OH-terminated α-Al2O3(0001) with terminal and bridging OH densities of 5.1 and 5.1 nm⁻², respectively, surface O atom (bonded to 3 Al; accepting an H bond from O; 2.4 Å below the adsorbate-free surface's top heavy atom) beside reacted SiMe3Cl (split into C3H9Si (on O) and Cl (on Al)), coverage 0.73 per nm² by r²SCAN+rVV10 (remark: other products may be lower) → d_min(O–Al) 1.77 Å, largest bond length d(O–Al) 1.90 Å, hydrogen-bond distance to the H of the donor O–H group 1.57 Å